Relaxed structures from a DFT study of S on O's site near the interface of amorphous HfO2 on monolayer MoS2

They can include metastable forms and reference structures, such as a clean host or a free molecule. Learned potentials proposed many of the starting structures, and made any amorphous part.

A periodic cell (H8Hf46Mo16O95S33, charge +3, net moment 1 μB), relaxed in HSE06+D3(BJ):
198
Lattice="12.6898 0 0 0 10.9897 0 0 0 19.6023" pbc="T T T"
S 1.197 1.322 1.524
S 4.371 1.325 1.511
S 7.556 1.332 1.514
S 2.771 4.065 1.524
S 5.965 4.067 1.501
S 9.158 4.069 1.543
S 12.308 4.064 1.53
S 1.201 6.822 1.504
S 4.353 6.84 1.516
S 7.562 6.83 1.514
S 10.728 6.811 1.511
S 2.796 9.582 1.505
S 5.964 9.578 1.537
S 9.138 9.59 1.541
S 12.321 9.582 1.501
S 10.736 1.341 1.563
Mo 4.375 3.164 3.04
Mo 2.786 5.906 3.045
Mo 5.96 5.911 3.026
Mo 10.742 8.648 3.035
Mo 1.213 8.651 3.038
Mo 2.784 0.412 3.055
Mo 5.967 0.417 3.057
Mo 9.131 0.423 3.07
Mo 12.319 0.399 3.072
Mo 1.202 3.152 3.071
Mo 7.549 3.163 3.054
Mo 10.735 3.171 3.096
Mo 9.137 5.909 3.06
Mo 12.318 5.907 3.052
Mo 4.374 8.665 3.055
Mo 7.539 8.651 3.058
S 1.202 1.312 4.594
S 4.374 1.335 4.573
S 7.542 1.337 4.597
S 10.72 1.316 4.625
S 2.804 4.082 4.589
S 5.952 4.1 4.56
S 9.124 4.087 4.61
S 12.328 4.098 4.609
S 1.218 6.824 4.583
S 4.382 6.82 4.567
S 7.532 6.818 4.587
S 10.728 6.827 4.581
S 9.14 9.544 4.553
S 12.327 9.538 4.569
S 2.787 9.566 4.59
S 5.96 9.573 4.603
H 9.072 10.076 6.62
H 11.443 7.351 6.847
H 9.357 3.392 7.109
O 2.403 1.945 7.203
S 4.665 2.567 7.333
O 6.243 2.869 7.335
O 12.099 10.613 7.289
O 12.152 2.538 7.364
O 12.229 7.463 7.394
O 9.305 10.646 7.361
Hf 10.886 1.088 7.486
O 3.432 6.828 7.466
O 1.66 4.816 7.647
H 6.234 4.793 7.554
O 9.31 2.837 7.902
O 5.794 5.562 7.947
O 1.909 9.71 7.97
O 4.37 10 7.965
Hf 3.652 5.004 8.197
Hf 1.097 2.923 8.344
Hf 2.856 0.422 8.357
O 11.189 4.95 8.414
O 7.682 8.627 8.45
Hf 12.633 9.212 8.495
Hf 0.196 5.865 8.624
Hf 3.23 8.254 8.698
Hf 7.448 2.424 8.886
Hf 6.088 9.76 8.857
O 7.364 0.424 8.985
Hf 7.159 6.651 9.198
O 1.327 7.551 9.165
O 1.1 1.166 9.336
O 10.475 0.635 9.402
O 3.143 3.341 9.442
O 9.15 6.425 9.429
O 5.349 7.903 9.438
O 10.769 8.813 9.441
Hf 9.139 9.963 9.393
O 7.605 4.499 9.479
Hf 9.784 4.436 9.69
O 0.806 4.254 10.047
O 3.572 5.771 10.044
O 3.204 0.188 10.328
O 6.119 2.485 10.402
O 0.532 9.712 10.404
O 12.212 6.539 10.467
O 8.685 2.66 10.614
O 11.231 3.192 10.669
O 5.789 10.373 10.688
O 3.18 8.335 10.827
O 8.551 8.583 10.899
Hf 10.238 7.36 10.993
O 6.557 6.22 11.059
O 8.704 0.02 11.233
Hf 1.194 0.547 11.25
Hf 10.328 1.529 11.265
Hf 2.79 4.075 11.313
Hf 0.884 7.912 11.271
O 10.315 5.352 11.445
Hf 4.636 6.878 11.401
Hf 6.81 4.143 11.549
Hf 6.81 0.919 11.574
Hf 12.257 4.709 11.728
Hf 4.039 10.127 11.843
O 1.527 5.615 11.98
O 1.829 2.361 12.067
O 4.847 4.464 12.065
O 11.69 8.273 12.132
O 12.067 0.773 12.156
O 5.288 8.567 12.461
O 2.171 10.36 12.558
O 4.961 0.665 12.759
Hf 8.341 9.344 12.801
O 6.912 2.514 12.942
O 8.198 4.706 12.968
O 9.347 7.442 13.018
O 1.577 7.985 13.087
O 9.833 1.768 13.203
O 3.793 6.602 13.228
O 7.29 10.936 13.344
O 12.395 3.625 13.408
O 10.053 9.899 13.456
O 2.818 4.11 13.611
O 12.25 6.198 13.671
Hf 1.82 6.147 14.043
Hf 11.236 0.447 14.128
O 6.06 6.006 14.145
Hf 11.121 8.008 14.094
Hf 1.409 2.666 14.179
Hf 8.596 3.08 14.254
Hf 8.109 6.329 14.39
Hf 5.11 7.832 14.371
O 7.242 8.351 14.403
Hf 1.654 9.529 14.448
Hf 5.961 0.925 14.539
Hf 4.643 4.569 14.453
O 12.307 9.687 14.526
O 1.801 0.617 14.696
O 3.619 9.162 14.834
O 4.783 2.534 15.057
O 10.054 6.22 15.138
Hf 11.62 4.835 15.207
O 12.511 1.809 15.341
O 0.997 4.615 15.345
O 10.241 3.315 15.414
O 1.374 7.606 15.414
O 7.555 1.854 15.488
O 7.861 4.579 15.469
O 3.444 5.848 15.517
O 5.722 10.315 15.653
O 10.227 0.604 15.777
O 10.02 8.75 15.841
O 2.316 2.667 16.125
O 5.287 7.841 16.391
O 5.325 4.533 16.536
O 12.03 6.582 16.458
O 7.901 6.968 16.458
Hf 7.127 8.925 16.638
Hf 1.34 0.783 16.741
O 1.691 9.734 16.66
Hf 3.936 9.562 16.875
Hf 11.282 2.126 17.033
Hf 4.279 2.531 17.074
Hf 10.212 7.164 17.118
O 8.13 10.584 17.065
O 11.877 4.116 17.157
O 3.394 0.59 17.291
Hf 1.271 4.043 17.324
Hf 7.258 5.102 17.308
Hf 0.858 7.778 17.291
Hf 10.31 10.241 17.32
O 12.117 0.177 17.383
Hf 7.811 1.595 17.478
Hf 3.841 6.044 17.483
O 5.859 1.605 17.826
O 3.098 7.964 17.81
O 1.67 5.977 17.879
O 11.626 8.52 17.936
O 0.592 2.262 18.013
O 7.893 3.469 18.095
O 3.306 4.055 18.051
O 5.697 9.542 18.136
O 9.793 1.289 18.165
O 9.197 5.702 18.213
O 8.957 8.583 18.2
O 5.727 6.056 18.499
H 5.865 10.428 18.481
H 9.569 4.943 18.668
H 5.909 6.676 19.209
H 8.849 8.53 19.154

A periodic cell (H8Hf46Mo16O95S33, charge +4), relaxed in HSE06+D3(BJ):
198
Lattice="12.6898 0 0 0 10.9897 0 0 0 19.6023" pbc="T T T"
S 1.523 1.832 1.544
S 11.007 1.843 1.509
S 12.597 4.552 1.526
S 1.502 7.32 1.515
S 7.813 7.314 1.528
S 11.001 7.279 1.478
S 9.401 10.076 1.473
S 12.626 10.075 1.457
S 7.786 1.832 1.553
S 9.418 4.54 1.556
S 3.09 4.596 1.575
S 6.244 4.57 1.579
S 4.649 7.365 1.576
S 3.096 10.119 1.563
S 6.227 10.126 1.587
S 4.656 1.848 1.655
Mo 9.418 0.91 3.023
Mo 12.586 0.902 3.029
Mo 9.416 6.398 3.049
Mo 12.593 6.401 3.039
Mo 11.023 9.142 2.973
Mo 1.491 9.155 3.04
Mo 11.013 3.649 3.085
Mo 1.486 3.666 3.085
Mo 4.661 3.716 3.137
Mo 7.838 3.656 3.102
Mo 3.067 6.43 3.097
Mo 6.245 6.424 3.087
Mo 4.66 9.184 3.116
Mo 7.828 9.152 3.05
Mo 3.039 0.922 3.155
Mo 6.27 0.921 3.17
S 11 7.34 4.538
S 9.46 10.042 4.501
S 12.581 10.044 4.527
S 1.4 1.835 4.598
S 7.912 1.825 4.63
S 10.988 1.775 4.59
S 3.05 4.617 4.647
S 6.278 4.625 4.64
S 9.435 4.585 4.621
S 12.586 4.593 4.608
S 1.459 7.339 4.596
S 4.662 7.342 4.635
S 7.851 7.332 4.599
S 3.032 10.05 4.641
S 4.653 1.905 4.678
S 6.278 10.045 4.656
H 9.021 10.035 6.641
H 11.361 7.164 6.846
S 4.732 2.254 6.859
O 6.247 2.623 7.135
O 2.39 1.677 7.193
H 9.37 3.258 7.168
O 11.989 10.426 7.315
O 12.137 2.399 7.396
H 6.194 4.709 7.402
O 3.356 6.664 7.375
O 12.143 7.252 7.4
O 9.216 10.587 7.401
Hf 10.857 0.961 7.582
O 1.594 4.637 7.613
O 9.253 2.674 7.93
O 5.727 5.395 7.897
O 1.797 9.437 7.93
O 4.268 9.789 7.969
Hf 3.594 4.864 8.128
Hf 2.71 0.133 8.348
Hf 1.123 2.734 8.327
O 11.072 4.781 8.419
O 7.602 8.484 8.451
Hf 12.52 8.998 8.5
Hf 0.104 5.65 8.621
Hf 3.145 8.006 8.706
Hf 7.337 2.283 8.86
Hf 5.992 9.592 8.862
O 7.25 0.285 9.002
Hf 7.075 6.497 9.197
O 1.238 7.329 9.168
O 1.009 0.977 9.323
O 3.137 3.21 9.365
O 9.053 6.263 9.444
O 5.269 7.729 9.427
O 10.661 8.639 9.436
Hf 9.049 9.814 9.412
O 10.439 0.46 9.456
O 7.504 4.337 9.458
Hf 9.686 4.274 9.71
O 3.48 5.685 9.931
O 0.746 4.054 10.032
O 3.104 10.976 10.311
O 6.007 2.338 10.361
O 0.449 9.522 10.389
O 12.115 6.355 10.459
O 8.577 2.479 10.586
O 11.131 3.036 10.686
O 5.694 10.204 10.691
O 3.08 8.152 10.842
O 8.459 8.43 10.904
Hf 10.144 7.196 11.005
O 6.474 6.065 11.051
Hf 1.088 0.367 11.248
O 8.612 10.857 11.235
Hf 10.229 1.378 11.298
Hf 2.684 3.892 11.263
Hf 0.801 7.72 11.268
Hf 4.534 6.684 11.404
Hf 6.696 3.992 11.531
O 10.221 5.19 11.464
Hf 6.707 0.767 11.551
Hf 12.166 4.545 11.732
Hf 3.941 9.946 11.84
O 1.752 2.196 12.032
O 4.718 4.362 11.972
O 1.456 5.453 11.952
O 11.602 8.104 12.13
O 11.975 0.612 12.172
O 5.195 8.383 12.44
O 2.073 10.2 12.557
O 4.855 0.503 12.744
Hf 8.248 9.195 12.803
O 6.789 2.369 12.918
O 8.083 4.552 12.961
O 9.252 7.29 13.02
O 1.479 7.821 13.088
O 9.729 1.61 13.224
O 3.698 6.439 13.249
O 7.187 10.79 13.328
O 12.313 3.455 13.401
O 9.964 9.742 13.46
O 2.736 3.939 13.596
O 12.161 6.026 13.649
Hf 1.728 5.981 14.038
O 5.958 5.842 14.146
Hf 11.031 7.852 14.096
Hf 11.142 0.285 14.152
Hf 1.324 2.505 14.177
Hf 8.489 2.935 14.255
Hf 8.009 6.179 14.386
Hf 5.02 7.68 14.36
O 7.143 8.203 14.392
Hf 1.567 9.367 14.447
Hf 5.853 0.774 14.525
Hf 4.538 4.417 14.483
O 12.217 9.525 14.539
O 1.705 0.461 14.696
O 3.545 9.033 14.822
O 4.691 2.384 15.074
O 9.954 6.069 15.131
Hf 11.523 4.681 15.197
O 12.416 1.656 15.348
O 0.898 4.453 15.338
O 10.138 3.17 15.408
O 1.317 7.445 15.412
O 7.448 1.704 15.478
O 7.758 4.435 15.476
O 3.325 5.662 15.536
O 5.64 10.194 15.689
O 10.127 0.456 15.797
O 9.909 8.614 15.855
O 2.218 2.511 16.127
O 11.938 6.46 16.41
O 5.196 7.704 16.374
O 7.798 6.827 16.454
O 5.218 4.388 16.566
Hf 7.04 8.787 16.637
Hf 1.242 0.629 16.741
O 1.608 9.58 16.658
Hf 3.853 9.407 16.878
Hf 11.183 1.981 17.04
Hf 4.18 2.368 17.095
Hf 10.12 7.025 17.105
O 8.033 10.443 17.103
O 11.774 3.979 17.154
O 3.301 0.436 17.307
Hf 1.167 3.89 17.322
Hf 7.15 4.973 17.312
Hf 0.767 7.63 17.283
O 12.021 0.028 17.394
Hf 10.21 10.098 17.353
Hf 7.715 1.463 17.47
Hf 3.726 5.875 17.496
O 3.011 7.806 17.816
O 5.773 1.485 17.862
O 1.556 5.825 17.896
O 11.544 8.368 17.937
O 0.488 2.114 18.017
O 7.806 3.344 18.092
O 3.192 3.888 18.076
O 9.697 1.158 18.182
O 9.089 5.591 18.22
O 8.876 8.44 18.226
O 5.616 9.321 18.174
O 5.603 5.956 18.521
H 5.808 10.166 18.596
H 9.464 4.819 18.65
H 5.755 6.721 19.084
H 8.717 8.222 19.148

A periodic cell (H8Hf46Mo16O95S33, charge +6), relaxed in HSE06+D3(BJ):
198
Lattice="12.6898 0 0 0 10.9897 0 0 0 19.6023" pbc="T T T"
S 1.788 1.878 1.442
S 8.088 1.879 1.432
S 11.297 1.878 1.408
S 0.19 4.589 1.433
S 11.279 7.321 1.393
S 1.776 7.359 1.422
S 0.215 10.123 1.365
S 3.379 10.138 1.446
S 9.689 10.108 1.376
S 4.942 1.896 1.512
S 6.536 4.635 1.476
S 9.703 4.581 1.462
S 3.354 4.655 1.477
S 8.087 7.349 1.464
S 4.933 7.407 1.509
S 6.524 10.139 1.473
Mo 0.183 0.944 2.945
Mo 9.705 0.951 2.914
Mo 0.185 6.44 2.947
Mo 1.771 9.196 2.939
Mo 11.306 9.193 2.883
Mo 3.314 0.952 3.014
Mo 6.577 0.95 3.023
Mo 1.768 3.703 2.995
Mo 8.115 3.696 2.999
Mo 11.292 3.685 2.985
Mo 4.942 3.777 3.007
Mo 9.692 6.434 2.961
Mo 3.337 6.476 3.011
Mo 6.526 6.462 3.017
Mo 4.944 9.23 3.021
Mo 8.12 9.195 2.968
S 4.945 1.922 4.426
S 11.278 7.383 4.423
S 0.183 10.088 4.442
S 9.753 10.104 4.427
S 11.264 1.821 4.48
S 1.716 1.864 4.529
S 8.188 1.858 4.518
S 0.173 4.628 4.514
S 9.713 4.614 4.525
S 1.729 7.39 4.506
S 8.138 7.374 4.523
S 3.313 10.096 4.53
S 6.564 10.1 4.55
S 6.551 4.645 4.552
S 3.322 4.658 4.553
S 4.933 7.389 4.557
H 11.459 7.821 6.464
S 4.754 2.39 6.569
H 8.712 9.859 6.67
O 4.161 1.109 6.995
O 6.166 2.429 7.056
H 9.093 3.247 7.06
O 11.777 10.459 7.071
H 5.3 5.966 7.253
O 11.981 7.709 7.27
Hf 10.589 0.905 7.4
O 11.957 2.256 7.378
O 8.985 10.43 7.388
O 3.148 6.629 7.601
O 9.085 2.709 7.863
O 5.505 5.365 7.983
O 1.673 9.845 7.981
O 1.21 4.875 8.081
O 4.119 9.888 8.146
O 2.559 2.746 8.347
Hf 3.261 4.791 8.28
Hf 2.657 0.56 8.487
Hf 12.425 6.132 8.451
O 7.48 8.39 8.493
O 11.272 4.548 8.571
Hf 2.921 8.265 8.624
Hf 12.416 9.395 8.561
Hf 0.41 3.025 8.757
Hf 7.222 2.28 8.898
Hf 5.889 9.565 8.9
O 7.149 0.272 9.096
O 0.98 7.655 9.107
O 10.423 0.323 9.33
O 0.827 1.065 9.337
Hf 6.965 6.405 9.259
O 9.027 6.147 9.406
O 5.132 7.7 9.421
Hf 8.974 9.683 9.4
O 10.619 8.559 9.49
O 7.395 4.291 9.55
Hf 9.632 4.167 9.727
O 3.461 5.121 10.2
O 3.039 0.177 10.361
O 5.918 2.302 10.408
O 12.103 6.304 10.448
O 8.596 2.373 10.474
O 0.326 9.678 10.519
O 11.167 2.912 10.562
O 0.907 3.601 10.634
O 2.917 8.169 10.693
O 5.61 10.129 10.74
O 8.355 8.296 10.911
Hf 10.052 7.098 11.043
O 6.236 5.983 11.082
Hf 10.211 1.258 11.242
O 8.61 10.753 11.209
Hf 1.04 0.483 11.329
Hf 4.361 6.811 11.308
Hf 0.644 7.831 11.291
Hf 6.703 0.688 11.532
O 10.177 5.072 11.457
Hf 6.57 3.923 11.658
Hf 2.642 3.89 11.802
Hf 12.143 4.495 11.851
Hf 3.867 10.035 11.909
O 1.332 5.444 12.11
O 11.488 8.049 12.146
O 11.93 0.638 12.218
O 1.921 2.037 12.4
O 4.718 3.94 12.395
O 4.951 8.375 12.49
O 1.989 10.205 12.578
O 4.804 0.532 12.75
Hf 8.17 9.103 12.821
O 6.869 2.244 12.905
O 8.016 4.511 12.983
O 9.19 7.215 13.046
O 3.592 6.285 13.083
O 1.415 7.826 13.087
O 9.678 1.585 13.155
O 7.092 10.686 13.297
O 12.282 3.405 13.479
O 9.869 9.699 13.487
O 12.064 5.997 13.724
O 2.592 3.984 13.841
Hf 1.62 6.009 14.129
Hf 11.025 0.268 14.184
O 5.883 5.772 14.18
Hf 10.938 7.832 14.156
Hf 8.459 2.895 14.275
Hf 1.246 2.413 14.361
Hf 7.922 6.138 14.428
Hf 4.839 7.533 14.396
O 7.019 8.133 14.364
Hf 5.82 0.749 14.54
Hf 1.476 9.363 14.498
O 12.126 9.522 14.528
Hf 4.511 4.341 14.561
O 1.662 0.402 14.831
O 3.436 8.964 14.872
O 4.605 2.306 15.141
O 9.872 6.039 15.186
Hf 11.45 4.665 15.3
O 12.335 1.582 15.425
O 10.096 3.12 15.425
O 1.132 7.464 15.447
O 7.396 1.675 15.489
O 7.677 4.383 15.496
O 0.82 4.474 15.479
O 3.383 5.872 15.48
O 5.545 10.207 15.71
O 10.04 0.43 15.834
O 9.839 8.58 15.87
O 2.112 2.465 16.255
O 5.134 7.703 16.384
O 11.838 6.407 16.523
O 7.708 6.795 16.464
O 5.123 4.346 16.598
Hf 6.948 8.762 16.624
O 1.51 9.535 16.734
Hf 1.15 0.569 16.872
Hf 3.782 9.385 16.916
Hf 11.098 1.938 17.113
Hf 10.013 6.999 17.15
O 7.948 10.42 17.085
Hf 4.097 2.308 17.166
O 11.668 3.931 17.245
Hf 7.07 4.937 17.336
O 3.213 0.394 17.413
Hf 1.066 3.867 17.445
Hf 0.658 7.617 17.352
Hf 10.105 10.066 17.4
Hf 7.637 1.427 17.494
Hf 3.649 5.875 17.512
O 11.917 10.977 17.471
O 5.705 1.451 17.915
O 1.491 5.821 17.933
O 2.954 7.787 17.852
O 11.436 8.355 17.978
O 0.382 2.071 18.116
O 7.742 3.311 18.098
O 3.116 3.883 18.097
O 9.6 1.111 18.227
O 8.759 8.427 18.221
O 5.553 9.298 18.184
O 8.976 5.572 18.256
O 5.518 5.941 18.516
H 5.752 10.146 18.596
H 9.366 4.805 18.684
H 5.674 6.723 19.056
H 8.575 8.197 19.138

A periodic cell (H8Hf46Mo16O95S33, charge +6), relaxed in HSE06+D3(BJ):
198
Lattice="12.6898 0 0 0 10.9897 0 0 0 19.6023" pbc="T T T"
S 1.022 1.136 1.504
S 4.2 1.14 1.498
S 7.377 1.155 1.503
S 10.549 1.159 1.547
S 2.599 3.879 1.499
S 5.79 3.896 1.48
S 8.971 3.906 1.522
S 12.128 3.89 1.501
S 1.023 6.639 1.493
S 4.189 6.645 1.5
S 10.546 6.648 1.507
S 7.39 6.654 1.514
S 2.617 9.391 1.499
S 5.784 9.387 1.533
S 12.134 9.4 1.496
S 8.951 9.409 1.552
Mo 2.607 0.229 3.033
Mo 5.785 0.235 3.038
Mo 12.14 0.225 3.047
Mo 1.023 2.967 3.035
Mo 4.197 2.981 3.015
Mo 7.369 2.99 3.026
Mo 2.611 5.715 3.016
Mo 5.786 5.727 3.01
Mo 8.959 5.739 3.045
Mo 12.133 5.728 3.025
Mo 1.027 8.469 3.022
Mo 4.192 8.472 3.038
Mo 10.562 8.478 3.031
Mo 8.946 0.251 3.054
Mo 10.551 2.999 3.054
Mo 7.356 8.472 3.054
S 2.616 3.89 4.547
S 5.779 3.909 4.535
S 1.038 6.634 4.547
S 4.202 6.624 4.54
S 8.956 9.379 4.546
S 12.147 9.378 4.545
S 1.03 1.141 4.566
S 4.196 1.152 4.551
S 7.358 1.167 4.573
S 10.541 1.156 4.579
S 8.949 3.91 4.575
S 12.145 3.913 4.559
S 7.358 6.637 4.574
S 10.554 6.648 4.565
S 2.609 9.381 4.559
S 5.774 9.393 4.583
H 8.955 9.926 6.669
H 11.359 7.658 6.827
H 9.314 3.408 7.034
O 12.034 10.646 7.14
O 11.948 2.511 7.206
O 2.094 2.254 7.293
O 12.192 7.692 7.306
O 9.244 10.552 7.337
Hf 10.747 1.039 7.421
S 4.47 2.825 7.474
O 6.061 2.907 7.509
O 3.425 7.078 7.494
H 6.273 4.919 7.643
O 9.271 2.898 7.855
O 1.681 4.945 7.864
O 1.88 10 7.92
O 5.869 5.733 7.974
O 4.376 10.268 7.973
Hf 3.701 5.277 8.198
Hf 2.778 0.733 8.341
Hf 0.679 3.084 8.414
O 11.56 4.777 8.504
Hf 0.224 6.174 8.476
O 7.694 8.672 8.459
Hf 12.629 9.451 8.535
Hf 3.217 8.588 8.651
Hf 6.109 9.882 8.822
Hf 7.441 2.511 8.911
O 3.996 3.259 8.946
O 7.436 0.495 8.998
O 1.309 7.821 9.089
O 9.301 6.392 9.347
Hf 7.27 6.727 9.277
O 10.547 0.566 9.358
O 1.015 1.312 9.365
O 5.334 8.038 9.403
Hf 9.161 9.923 9.408
O 10.823 8.803 9.461
O 7.668 4.558 9.551
Hf 9.892 4.393 9.672
O 3.651 5.625 10.154
O 3.2 0.349 10.302
O 1.19 3.964 10.31
O 12.385 6.522 10.419
O 0.548 9.855 10.449
O 6.234 2.525 10.49
O 8.855 2.675 10.531
O 11.406 3.13 10.555
O 3.165 8.465 10.736
O 5.821 10.448 10.663
O 8.572 8.488 10.876
Hf 10.32 7.325 10.997
O 6.511 6.273 11.076
Hf 10.417 1.511 11.236
O 8.784 10.969 11.223
Hf 1.257 0.677 11.286
Hf 4.632 7.089 11.31
Hf 0.92 8.033 11.27
O 10.453 5.306 11.392
Hf 6.911 0.932 11.596
Hf 2.89 4.149 11.617
Hf 6.852 4.187 11.63
Hf 12.419 4.656 11.681
Hf 4.081 10.291 11.839
O 1.584 5.649 12.055
O 11.744 8.271 12.106
O 12.145 0.846 12.197
O 2.062 2.334 12.251
O 4.954 4.266 12.281
O 5.242 8.679 12.48
O 2.22 10.432 12.565
O 5.049 0.759 12.755
Hf 8.409 9.335 12.796
O 7.074 2.511 12.962
O 8.29 4.752 12.984
O 9.434 7.446 13.014
O 3.858 6.595 13.103
O 1.657 8.049 13.071
O 9.901 1.799 13.162
O 7.349 10.92 13.345
O 12.517 3.675 13.403
O 10.113 9.922 13.452
O 2.854 4.206 13.713
O 12.339 6.278 13.742
Hf 11.279 0.484 14.14
Hf 1.87 6.227 14.082
Hf 11.19 8.048 14.114
O 6.134 6.019 14.168
Hf 1.487 2.676 14.269
Hf 8.699 3.122 14.267
Hf 8.177 6.366 14.412
Hf 5.116 7.811 14.363
O 7.285 8.37 14.369
Hf 6.06 0.985 14.548
Hf 4.743 4.584 14.492
Hf 1.725 9.59 14.467
O 12.374 9.738 14.51
O 1.904 0.649 14.771
O 3.68 9.192 14.867
O 4.856 2.561 15.108
Hf 11.706 4.899 15.237
O 10.126 6.273 15.165
O 12.584 1.833 15.368
O 10.347 3.355 15.409
O 1.075 4.679 15.407
O 1.416 7.682 15.43
O 7.639 1.91 15.508
O 7.941 4.616 15.497
O 3.593 6.028 15.472
O 5.792 10.413 15.693
O 10.286 0.659 15.797
O 10.1 8.801 15.854
O 2.382 2.71 16.189
O 5.374 7.915 16.379
O 12.099 6.621 16.512
O 7.963 7.024 16.466
O 5.382 4.582 16.578
Hf 7.195 8.991 16.6
O 1.757 9.775 16.703
Hf 1.408 0.813 16.806
Hf 4.016 9.613 16.89
Hf 11.351 2.175 17.054
Hf 4.348 2.558 17.127
Hf 10.273 7.207 17.136
O 8.198 10.644 17.099
O 11.937 4.159 17.196
Hf 7.31 5.163 17.319
Hf 0.917 7.835 17.314
Hf 10.367 10.287 17.329
O 12.171 0.225 17.427
O 3.458 0.632 17.368
Hf 1.331 4.094 17.376
Hf 7.875 1.657 17.495
Hf 3.909 6.104 17.481
O 3.194 8.018 17.848
O 5.931 1.651 17.9
O 1.75 6.037 17.905
O 11.69 8.567 17.976
O 0.656 2.307 18.074
O 7.921 3.535 18.143
O 3.381 4.114 18.089
O 9.851 1.369 18.198
O 9.258 5.749 18.242
O 9.026 8.629 18.2
O 5.798 9.573 18.159
O 5.781 6.19 18.522
H 5.976 10.476 18.458
H 9.643 4.939 18.585
H 5.967 7.042 18.924
H 8.888 8.579 19.148
